Q: What does r2SCAN meta-GGA give for Sr2LaW2N6 in I4/mmm, #139?
A: The compression modulus is 156 GPa.

Task: estimate the r2SCAN meta-GGA result for CuHf2BTe2 (01-11) in P3m1, #156.
Answer: specific surface energy 0.6 J m⁻²